{"formula": "Sr2MgUO6", "sg": "P21/c", "case": "O vacancy, site 4e at 0.18 0.21 0.46", "xc": "r2SCAN with HSE06 band edges", "remark": "further charges may be stable", "zero-phonon line energy E_ZPL for capture of a hole by the defect with charge +1 [eV]": 2.42, "Franck-Condon shift dFC for capture of a hole by a center of charge +1 [eV]": 0.86, "mean phonon energy of the q → q + 1 hole-capture transition with q = +1 [meV]": 71, "lower bound on the Huang–Rhys factor S for hole capture in charge state +1": 12.2, "crossing-point barrier for nonradiative multiphonon hole capture by the center in charge state +1 [eV]": 0.70, "luminescence peak if a centre of charge +1 captures a hole radiatively [eV]": 1.56}
{"formula": "La₃AgSiS₇", "sg": "P6₃", "case": "S vacancy defect (VS), 6c lattice site at (0.12, 0.59, 0.77) in reduced coordinates", "xc": "r2SCAN with HSE06 band edges", "remark": "further charges may be stable", "ZPL position for electron capture by a center of charge +1 [eV]": 1.54, "dFC (electron capture, initial charge state +1) [eV]": 0.82, "mean phonon energy ħω for electron capture at q = +1 [meV]": 33, "lower bound on the HR factor for electron capture at charge +1": 24.9, "classical nonradiative multiphonon (NMP) barrier for electron capture in charge state +1 [eV]": 0.16, "free-to-bound emission peak (radiative electron capture, initial q = +1) [eV]": 0.73}